Calculated properties

## clean Ru(0001), reaction Ru(EtCp)(NC4H4) → Ru(EtCp)* + NC4H4* (Ru(EtCp)(NC4H4) = (ethylcyclopentadienyl)(pyrrolyl)ruthenium) at a full inhibitor layer of (dimethylamino)trimethylsilane (bound by SiMe3(NMe2) → SiC5H14N* + ½ H2; 1.9 per nm²), 1.57 nm² surface unit cell
r²SCAN+rVV10 results
remark: the inhibitors move aside, over an unknown barrier
transition-state Ru-N distance of the reacting pairs, shorter of the two: 2.12 Å
larger reactive Ru-N separation at the transition state: 2.85 Å
minimum reacting Ru-C separation at the transition state among 4: 3.02 Å
transition-state Ru···C separation, maximum of 4 reacting pairs: 4.21 Å
Ru–Ru distance at the reaction center in the transition-state structure: 3.03 Å